Relaxed structures from a DFT study of Cu on In's site at the P core of the Lomer edge dislocation in InP (F-43m)

They can include metastable forms and reference structures, such as a clean host or a free molecule. Learned potentials proposed many of the starting structures, and made any amorphous part.

The defect in the dipole's cell (CuIn279P280), relaxed in r2SCAN:
560
Lattice="20.6708 -20.9767 -2.0937 20.6722 20.9767 2.0832 0 0 16.707" pbc="T T T"
In 20.709 -18.763 -0.005
P 22.868 -17.258 -0.007
P 18.734 -17.21 -0.006
In 21.264 -12.771 -0.006
In 25.401 -12.799 -0.007
In 17.21 -12.649 -0.004
In 13.129 -12.452 -0.004
P 23.349 -11.26 -0.007
P 27.556 -11.342 -0.007
P 19.282 -11.2 -0.005
P 11.019 -11.1 -0.003
P 15.232 -11.102 -0.004
In 8.939 -6.943 -0.002
In 13.097 -6.935 -0.003
In 17.19 -6.829 -0.005
In 21.201 -6.736 -0.006
In 25.357 -6.729 -0.007
In 29.584 -6.645 -0.007
In 33.809 -6.649 -0.008
P 11.016 -5.559 -0.003
P 6.932 -5.441 -0.002
P 15.101 -5.428 -0.003
P 19.121 -5.221 -0.005
P 23.234 -5.219 -0.006
P 27.415 -5.17 -0.007
P 35.979 -5.177 -0.009
P 31.696 -5.056 -0.008
In 9.533 -1.382 -0.004
In 12.499 -1.37 -0.007
In 1.577 -0.771 0
In 5.732 -0.844 -0.002
In 16.321 -0.824 -0.01
In 20.473 -0.756 -0.008
In 24.683 -0.727 -0.007
In 38.707 -0.737 -0.01
In 28.96 -0.641 -0.008
In 34.421 -0.648 -0.009
P 20.234 -20.207 2.083
In 23.128 -15.781 2.082
In 19.005 -15.744 2.083
P 25.287 -14.312 2.08
P 21.113 -14.248 2.082
P 17.119 -14.083 2.084
In 19.296 -9.752 2.083
In 23.365 -9.756 2.082
In 27.551 -9.79 2.081
In 11.017 -9.702 2.087
In 15.22 -9.701 2.084
P 8.913 -8.337 2.088
P 13.12 -8.332 2.087
P 17.267 -8.25 2.083
P 25.451 -8.251 2.081
P 21.312 -8.216 2.083
P 29.624 -8.201 2.081
In 11.015 -4.205 2.113
In 7.034 -4.037 2.092
In 14.998 -4.01 2.082
In 18.897 -3.757 2.084
In 23.014 -3.731 2.082
In 27.261 -3.656 2.081
In 36.13 -3.667 2.081
In 31.692 -3.506 2.081
P 9.092 -2.619 2.143
P 12.933 -2.61 2.14
P 5.26 -2.274 2.088
P 16.783 -2.257 2.084
P 20.874 -2.211 2.083
P 25.044 -2.201 2.082
P 38.347 -2.207 2.079
P 29.363 -2.11 2.081
P 34.027 -2.116 2.08
In 8.532 2.017 2.099
In 13.526 2.021 2.096
In 4.222 2.187 2.092
In 17.836 2.196 2.088
In 22.015 2.221 2.083
In 26.1 2.255 2.082
In 37.287 2.25 2.079
In 29.917 2.761 2.081
In 33.471 2.758 2.08
P 11.026 3.227 2.091
P 6.477 3.607 2.083
P 15.576 3.61 2.081
P 19.858 3.723 2.083
P 23.988 3.771 2.082
P 27.811 4.073 2.081
P 35.579 4.071 2.079
P 31.696 4.473 2.08
In 8.951 8.022 2.087
In 13.11 8.021 2.086
In 17.329 8.172 2.084
In 21.455 8.193 2.083
In 25.497 8.321 2.082
In 29.578 8.524 2.081
P 11.027 9.615 2.086
P 15.169 9.632 2.085
P 19.374 9.713 2.084
P 23.43 9.774 2.083
P 27.477 9.871 2.081
In 25.515 14.132 2.082
In 17.365 14.232 2.085
In 21.512 14.224 2.084
P 23.59 15.747 2.083
P 19.483 15.751 2.084
In 20.705 -18.763 4.172
P 22.863 -17.256 4.171
P 18.731 -17.209 4.171
In 21.263 -12.771 4.171
In 25.401 -12.8 4.169
In 17.208 -12.649 4.172
In 13.127 -12.451 4.174
P 23.349 -11.261 4.169
P 27.556 -11.342 4.169
P 19.281 -11.2 4.171
P 11.016 -11.102 4.175
P 15.23 -11.102 4.173
In 8.925 -6.948 4.185
In 13.099 -6.938 4.181
In 17.186 -6.828 4.171
In 21.201 -6.736 4.171
In 25.358 -6.73 4.17
In 29.585 -6.645 4.17
In 33.81 -6.649 4.17
P 11.011 -5.58 4.204
P 6.916 -5.452 4.184
P 15.1 -5.428 4.172
P 19.12 -5.223 4.172
P 23.235 -5.22 4.17
P 27.415 -5.17 4.17
P 35.981 -5.179 4.169
P 31.696 -5.057 4.169
In 9.648 -1.21 4.213
In 12.386 -1.201 4.214
In 1.568 -0.768 4.179
In 5.719 -0.844 4.184
In 16.331 -0.826 4.185
In 20.481 -0.755 4.175
In 24.688 -0.727 4.172
In 38.702 -0.737 4.168
In 28.962 -0.641 4.17
In 34.419 -0.647 4.168
P 7.933 0.624 4.18
P 14.109 0.624 4.179
P 3.755 0.742 4.178
P 18.298 0.756 4.182
P 22.487 0.775 4.173
P 26.699 0.836 4.174
P 36.69 0.829 4.167
P 30.578 1.379 4.169
P 32.811 1.378 4.169
In 11.031 4.825 4.184
In 6.664 5.107 4.174
In 15.399 5.111 4.173
In 19.607 5.2 4.176
In 23.705 5.232 4.177
In 27.688 5.507 4.17
In 35.69 5.505 4.168
In 31.69 5.825 4.169
P 8.925 6.453 4.175
P 13.131 6.453 4.175
P 17.441 6.665 4.174
P 21.61 6.737 4.186
P 25.593 6.895 4.173
P 29.586 7.134 4.169
P 33.798 7.135 4.168
In 11.029 11.178 4.175
In 15.176 11.18 4.176
In 19.358 11.198 4.187
In 23.409 11.205 4.181
In 27.484 11.268 4.172
P 17.274 12.717 4.175
P 25.436 12.716 4.172
P 13.1 12.774 4.174
P 21.401 12.754 4.173
In 19.703 17.231 4.174
In 23.817 17.202 4.175
P 21.842 18.756 4.172
P 20.232 -20.207 6.26
In 23.126 -15.779 6.259
In 19.004 -15.743 6.26
P 25.284 -14.308 6.259
P 21.111 -14.247 6.26
P 17.117 -14.083 6.26
In 19.294 -9.752 6.259
In 23.366 -9.757 6.259
In 27.553 -9.79 6.258
In 11.008 -9.703 6.266
In 15.218 -9.704 6.264
P 8.897 -8.349 6.272
P 13.117 -8.34 6.268
P 17.265 -8.251 6.259
P 25.452 -8.252 6.258
P 21.312 -8.218 6.259
P 29.626 -8.201 6.258
In 11.015 -4.142 6.272
In 7.046 -4.026 6.267
In 14.986 -4.011 6.264
In 18.903 -3.759 6.262
In 23.019 -3.732 6.26
In 27.263 -3.656 6.258
In 36.127 -3.666 6.256
In 31.691 -3.505 6.257
P 9.065 -2.594 6.271
P 12.962 -2.59 6.271
P 5.25 -2.28 6.267
P 16.79 -2.273 6.264
P 20.882 -2.215 6.261
P 25.048 -2.201 6.26
P 38.343 -2.207 6.255
P 29.363 -2.109 6.259
P 34.025 -2.116 6.256
In 8.513 2.021 6.27
In 13.551 2.028 6.271
In 4.215 2.187 6.267
In 17.856 2.214 6.275
In 22.021 2.231 6.261
In 26.091 2.264 6.263
In 37.284 2.251 6.256
In 29.915 2.762 6.258
In 33.469 2.76 6.258
P 11.029 3.22 6.266
P 6.465 3.617 6.265
P 15.595 3.623 6.267
P 19.876 3.748 6.282
P 23.986 3.787 6.276
P 27.809 4.074 6.259
P 35.578 4.072 6.257
P 31.694 4.474 6.259
In 8.952 8.022 6.264
In 13.115 8.023 6.265
In 17.341 8.178 6.269
In 21.456 8.152 6.338
In 25.488 8.324 6.269
In 29.573 8.524 6.259
P 11.029 9.614 6.263
P 15.173 9.633 6.264
P 19.387 9.709 6.275
P 23.416 9.767 6.266
P 27.473 9.871 6.26
In 25.501 14.113 6.275
In 17.368 14.226 6.27
In 21.51 14.218 6.27
P 19.483 15.749 6.261
P 23.586 15.743 6.262
In 20.705 -18.762 8.348
P 22.863 -17.256 8.348
P 18.731 -17.209 8.349
In 21.262 -12.77 8.348
In 25.404 -12.799 8.348
In 17.205 -12.651 8.349
In 13.112 -12.45 8.35
P 23.349 -11.261 8.348
P 27.561 -11.342 8.346
P 19.278 -11.199 8.348
P 10.99 -11.11 8.35
P 15.223 -11.109 8.349
In 13.092 -6.927 8.35
In 17.188 -6.831 8.349
In 21.203 -6.738 8.348
In 25.359 -6.73 8.347
In 29.585 -6.645 8.346
In 33.809 -6.649 8.345
P 15.105 -5.435 8.349
P 19.124 -5.226 8.348
P 23.237 -5.221 8.347
P 27.416 -5.171 8.346
P 35.977 -5.176 8.345
P 31.696 -5.056 8.346
In 20.486 -0.754 8.35
In 24.687 -0.724 8.347
In 38.701 -0.737 8.344
In 28.959 -0.639 8.347
In 34.419 -0.648 8.345
P 22.49 0.777 8.349
P 36.689 0.829 8.344
P 30.577 1.379 8.346
P 32.811 1.377 8.345
In 27.673 5.509 8.348
In 35.687 5.507 8.346
In 31.684 5.828 8.347
P 29.577 7.132 8.346
P 33.793 7.134 8.345
P 21.393 12.744 8.349
P 21.834 18.756 8.349
In 8.933 -6.933 8.351
P 11.012 -5.557 8.351
P 6.917 -5.449 8.352
In 9.647 -1.226 8.352
In 12.387 -1.22 8.351
In 1.567 -0.769 8.353
In 5.721 -0.844 8.353
In 16.328 -0.83 8.351
P 7.937 0.62 8.352
P 14.106 0.617 8.351
P 3.754 0.74 8.353
P 18.298 0.748 8.352
P 26.698 0.839 8.35
In 11.038 4.824 8.352
In 6.663 5.114 8.352
In 15.42 5.129 8.355
In 19.673 5.268 8.37
In 23.631 5.285 8.354
P 8.928 6.453 8.352
P 13.141 6.454 8.352
P 17.464 6.677 8.358
P 25.579 6.89 8.35
In 23.367 11.146 8.405
In 11.032 11.178 8.352
In 15.185 11.183 8.357
In 19.362 11.158 8.414
In 27.464 11.261 8.357
P 17.285 12.708 8.355
P 25.4 12.683 8.362
P 13.103 12.774 8.351
In 19.699 17.23 8.351
In 23.81 17.203 8.352
P 21.625 6.869 8.529
P 20.234 -20.207 10.437
In 23.128 -15.78 10.436
In 19.005 -15.744 10.437
P 25.288 -14.311 10.437
P 21.113 -14.247 10.437
P 17.118 -14.083 10.438
In 19.295 -9.752 10.438
In 23.366 -9.756 10.436
In 27.553 -9.79 10.434
In 11.008 -9.704 10.434
In 15.219 -9.704 10.434
P 8.897 -8.349 10.43
P 13.117 -8.341 10.431
P 17.265 -8.252 10.438
P 25.452 -8.252 10.435
P 21.312 -8.217 10.437
P 29.626 -8.201 10.434
In 11.015 -4.141 10.43
In 7.045 -4.027 10.436
In 14.987 -4.012 10.434
In 18.903 -3.759 10.435
In 23.02 -3.732 10.435
In 27.262 -3.655 10.434
In 36.126 -3.666 10.433
In 31.691 -3.505 10.434
P 9.064 -2.594 10.431
P 12.964 -2.591 10.43
P 5.249 -2.28 10.438
P 16.791 -2.274 10.435
P 20.883 -2.216 10.436
P 25.048 -2.201 10.435
P 38.343 -2.207 10.432
P 29.363 -2.109 10.435
P 34.025 -2.116 10.433
In 8.514 2.022 10.434
In 13.551 2.028 10.432
In 4.216 2.187 10.439
In 17.855 2.211 10.435
In 22.027 2.238 10.435
In 26.082 2.271 10.435
In 37.285 2.251 10.432
In 29.914 2.761 10.434
In 33.469 2.759 10.433
P 11.03 3.22 10.438
P 6.466 3.617 10.44
P 15.596 3.621 10.438
P 19.876 3.738 10.436
P 23.987 3.799 10.436
P 27.81 4.073 10.434
P 35.578 4.071 10.433
P 31.695 4.473 10.434
In 8.961 8.024 10.439
In 13.142 8.028 10.438
In 17.437 8.215 10.438
Cu 21.426 8.184 10.437
In 25.384 8.324 10.436
In 29.534 8.522 10.434
P 11.043 9.613 10.439
P 15.214 9.629 10.438
P 19.58 9.618 10.438
P 23.219 9.629 10.438
P 27.411 9.847 10.434
In 25.507 14.121 10.436
In 17.361 14.228 10.438
In 21.509 14.213 10.437
P 19.481 15.747 10.437
P 23.584 15.742 10.436
P 21.626 6.87 12.345
In 20.709 -18.763 12.524
P 22.868 -17.258 12.525
P 18.734 -17.21 12.526
In 21.264 -12.771 12.525
In 25.402 -12.799 12.524
In 17.209 -12.649 12.526
In 13.128 -12.451 12.526
P 23.349 -11.26 12.524
P 27.557 -11.342 12.523
P 19.281 -11.2 12.526
P 11.016 -11.101 12.526
P 15.231 -11.102 12.526
In 8.925 -6.949 12.517
In 13.098 -6.94 12.518
In 17.187 -6.829 12.526
In 21.202 -6.737 12.525
In 25.358 -6.73 12.523
In 29.585 -6.645 12.522
In 33.81 -6.649 12.52
P 11.01 -5.582 12.496
P 6.917 -5.452 12.52
P 15.1 -5.432 12.525
P 19.121 -5.224 12.525
P 23.235 -5.221 12.524
P 27.416 -5.17 12.523
P 35.981 -5.179 12.52
P 31.697 -5.057 12.522
In 9.649 -1.207 12.488
In 12.386 -1.201 12.486
In 1.568 -0.768 12.527
In 5.72 -0.844 12.521
In 16.331 -0.83 12.516
In 20.486 -0.753 12.521
In 24.686 -0.724 12.523
In 38.702 -0.737 12.52
In 28.958 -0.638 12.522
In 34.419 -0.647 12.522
P 7.933 0.625 12.524
P 14.111 0.622 12.522
P 3.755 0.742 12.528
P 18.298 0.75 12.521
P 22.49 0.778 12.523
P 26.697 0.839 12.521
P 36.69 0.829 12.521
P 30.578 1.379 12.522
P 32.811 1.377 12.522
In 11.038 4.829 12.518
In 6.667 5.109 12.53
In 15.417 5.124 12.522
In 19.672 5.269 12.501
In 23.632 5.285 12.518
In 27.674 5.509 12.52
In 35.688 5.507 12.521
In 31.684 5.828 12.52
P 8.928 6.454 12.527
P 13.141 6.455 12.525
P 17.461 6.674 12.518
P 25.58 6.889 12.521
P 29.577 7.132 12.523
P 33.794 7.135 12.521
In 23.369 11.148 12.468
In 11.033 11.178 12.526
In 15.185 11.183 12.519
In 19.363 11.159 12.461
In 27.464 11.26 12.513
P 17.286 12.708 12.521
P 21.394 12.745 12.525
P 25.401 12.684 12.51
P 13.103 12.774 12.526
In 19.699 17.229 12.523
In 23.81 17.203 12.521
P 21.834 18.755 12.524
In 21.456 8.154 14.535
P 20.243 -20.209 14.613
In 23.129 -15.781 14.613
In 19.006 -15.744 14.614
P 25.287 -14.311 14.612
P 21.114 -14.248 14.613
P 17.119 -14.082 14.614
In 19.296 -9.752 14.614
In 23.365 -9.756 14.613
In 27.552 -9.79 14.612
In 11.017 -9.701 14.614
In 15.22 -9.701 14.615
P 8.913 -8.337 14.614
P 13.121 -8.332 14.614
P 17.267 -8.25 14.615
P 25.451 -8.251 14.612
P 21.312 -8.216 14.613
P 29.624 -8.2 14.611
In 11.015 -4.207 14.586
In 7.035 -4.037 14.612
In 14.997 -4.016 14.615
In 18.898 -3.759 14.612
In 23.015 -3.732 14.612
In 27.261 -3.656 14.611
In 36.13 -3.667 14.608
In 31.692 -3.506 14.61
P 9.092 -2.62 14.557
P 12.933 -2.614 14.557
P 5.26 -2.274 14.616
P 16.782 -2.265 14.612
P 20.876 -2.213 14.612
P 25.044 -2.201 14.611
P 38.347 -2.207 14.609
P 29.362 -2.11 14.61
P 34.027 -2.117 14.61
In 8.533 2.018 14.604
In 13.532 2.025 14.6
In 4.223 2.188 14.613
In 17.849 2.216 14.596
In 22.018 2.231 14.611
In 26.09 2.264 14.608
In 37.286 2.251 14.608
In 29.915 2.762 14.61
In 33.469 2.76 14.609
P 11.029 3.229 14.609
P 6.478 3.608 14.621
P 15.582 3.616 14.613
P 19.872 3.749 14.591
P 23.984 3.786 14.596
P 27.809 4.073 14.61
P 35.579 4.072 14.61
P 31.694 4.474 14.609
In 8.953 8.023 14.615
In 13.115 8.024 14.613
In 17.341 8.179 14.605
In 25.488 8.325 14.602
In 29.573 8.524 14.609
P 11.029 9.615 14.615
P 15.173 9.633 14.612
P 19.387 9.71 14.6
P 23.417 9.768 14.607
P 27.473 9.871 14.61
In 25.501 14.114 14.597
In 17.368 14.226 14.606
In 21.51 14.218 14.604
P 19.483 15.749 14.614
P 23.587 15.743 14.611
P 7.999 0.606 16.704
P 14.047 0.608 16.702
P 3.771 0.744 16.706
P 18.284 0.761 16.694
P 22.48 0.775 16.699
P 26.696 0.836 16.697
P 36.694 0.828 16.697
P 30.578 1.379 16.699
P 32.812 1.377 16.698
In 11.031 4.825 16.704
In 6.665 5.111 16.705
In 15.398 5.115 16.702
In 19.606 5.2 16.697
In 23.704 5.233 16.695
In 27.688 5.507 16.698
In 35.69 5.506 16.698
In 31.69 5.826 16.698
P 8.926 6.454 16.705
P 13.13 6.454 16.703
P 17.441 6.667 16.7
P 21.61 6.737 16.686
P 25.593 6.895 16.697
P 29.586 7.134 16.699
P 33.798 7.135 16.698
In 11.029 11.178 16.704
In 15.176 11.18 16.7
In 19.358 11.198 16.688
In 23.409 11.206 16.692
In 27.484 11.268 16.698
P 17.274 12.717 16.702
P 25.437 12.716 16.7
P 13.1 12.774 16.704
P 21.401 12.754 16.701
In 19.703 17.231 16.701
In 23.817 17.202 16.698
P 21.843 18.756 16.701
